amorphous In-Zn oxide (In:Zn = 1:3), O atom (neighbours Zn at 2.00 Å (which has 4 O), Zn at 2.02 Å (4 O), In at 2.20 Å (5 O), Zn at 2.20 Å (5 O); 3.04 Å from the defect) at an O vacancy holding one H (charge 0; as H on metal; the missing O was bonded to 1 In and 3 Zn; nearest metals Zn at 1.6 Å, In at 2.1 Å, Zn at 2.1 Å, Zn at 2.1 Å and Zn at 3.1 Å) by r²SCAN (remark: not checked against measurements; a learned potential made the glass; it may ionize in a larger cell; this form is never the stable one in HSE06) → A_iso(¹⁷O) -51.0 MHz, smallest-magnitude principal value of the ¹⁷O hyperfine tensor -39.5 MHz, oxygen-17 principal hyperfine parameter A of intermediate magnitude -39.8 MHz, largest-magnitude principal component of the oxygen-17 hyperfine interaction -73.8 MHz
amorphous In-Ga oxide (In:Ga = 1:1), O atom (neighbours Ga at 1.83 Å (which has 4 O), Ga at 1.86 Å (3 O), Ga at 2.07 Å (5 O); 3.28 Å from the defect) at an O vacancy holding one H (charge 0; as H on metal; the missing O was bonded to 2 In and 1 Ga; nearest metals Ga at 2.0 Å, In at 2.0 Å, In at 2.1 Å, In at 3.7 Å and Ga at 3.7 Å) by r²SCAN (remark: not checked against measurements; a learned potential made the glass; it may ionize in a larger cell; this form is never the stable one in HSE06) → A_iso(¹⁷O) -96.0 MHz, smallest-magnitude principal value of the ¹⁷O hyperfine tensor -86.0 MHz, oxygen-17 principal hyperfine parameter A of intermediate magnitude -86.0 MHz, largest-magnitude principal component of the oxygen-17 hyperfine interaction -117 MHz
amorphous oxide with a metal composition of In:Ga:Zn = 2:3:1, O atom (neighbours Ga at 2.05 Å (which has 5 O), In at 2.14 Å (5 O), In at 2.16 Å (6 O), In at 2.25 Å (4 O); 5.12 Å from the defect) at an O vacancy with one H 6.0 Å away (charge 0; as H on metal; the missing O was bonded to 1 In and 2 Ga; the metals nearest to the vacant site are In at 2.0 Å, Zn at 2.2 Å, Ga at 2.5 Å, Ga at 3.0 Å and In at 3.1 Å) by LAK on r2SCAN geometries (remark: not checked against measurements; a learned potential made the glass; this form is never the stable one in HSE06) → A_iso(¹⁷O) -68.7 MHz, smallest-magnitude principal value of the ¹⁷O hyperfine tensor -57.0 MHz, oxygen-17 principal hyperfine parameter A of intermediate magnitude -57.2 MHz, largest-magnitude principal component of the oxygen-17 hyperfine interaction -91.9 MHz
amorphous Ga₂O₃, O atom (neighbours Ga at 1.86 Å (which has 4 O), Ga at 1.88 Å (3 O), Ga at 1.95 Å (5 O); 2.89 Å from the defect) at an O vacancy holding one H (charge 0; as H on metal; the missing O was bonded to 3 Ga; nearest metals Ga at 1.7 Å, Ga at 2.5 Å, Ga at 2.7 Å, Ga at 3.2 Å and Ga at 3.7 Å) by LAK on r2SCAN geometries (remark: not checked against measurements; a learned potential made the glass; this form is never the stable one in HSE06) → A_iso(¹⁷O) -80.1 MHz, smallest-magnitude principal value of the ¹⁷O hyperfine tensor -70.1 MHz, oxygen-17 principal hyperfine parameter A of intermediate magnitude -70.6 MHz, largest-magnitude principal component of the oxygen-17 hyperfine interaction -99.6 MHz